When diffusion of Si along the Σ3 (111) symmetric tilt grain boundary with a [1-10] tilt axis in bcc Mo is calculated with r2SCAN meta-GGA (remark: this method missed its lab check), the ΔE_seg (reference: most stable solute site in bulk Mo, negative = segregation favored) is -0.96 eV.
When Re diffusion along the coincidence interface of Mo(001) with TiN(001) (lattices matched 8:9 by surface cells, in-plane rotation 45°, TiN lattice strained to fit by -0.7% and -0.7%) is calculated with r2SCAN meta-GGA (remark: this method missed its lab check; an idealized interface), the ΔE_seg (reference: most stable solute site in bulk Mo, negative = segregation favored) is -0.74 eV.